Formula  Space group  Theory  Result
Ni2InGa2  #164  r2SCAN  energy of formation -0.29 eV per atom
LiSi2BO6  P21  HSE06  calculated least direct gap 7.61 eV; calculated band gap with spin-orbit coupling 7.61 eV
Ag2AuGeSe4  I-4  r2SCAN+rVV10  density 6.63 g/cm³
C14H14B2CuN2O8S4  #2  r2SCAN+rVV10  electrons per atom (filled shells, B 2p) 1.3; band centre from the valence band top (filled shells, B 2p) -6.26 eV; electrons per atom (filled shells, C 2p) 2.4; band centre from the valence band top (filled shells, C 2p) -6.36 eV; electrons per atom (filled shells, O 2p) 4.7; band centre from the valence band top (filled shells, O 2p) -5.40 eV
SrCaZnSbAs  Cmc21  r2SCAN+rVV10  elastic constant (C11) 96.5 GPa; elastic constant (C12) 29.6 GPa; elastic constant (C13) 32.8 GPa; elastic constant (C22) 72.0 GPa; elastic constant (C23) 25.6 GPa; elastic constant (C33) 76.0 GPa
Co5Pt  #65  r2SCAN  mean Bader charge (Co) 0.19 e; mean Bader charge (Pt) -0.94 e
Ba3CrS5  #193  r2SCAN  electrons per atom (filled shells, Ba 5p) 6.0; band centre from the Fermi level (filled shells, Ba 5p) -13.11 eV; electrons per atom (filled shells, Cr 3d) 4.7; band centre from the Fermi level (filled shells, Cr 3d) -2.87 eV; electrons per atom (filled shells, S 3p) 5.1; band centre from the Fermi level (filled shells, S 3p) -2.73 eV
Ag2SnSb  #12  r2SCAN  energy of formation 0.14 eV per atom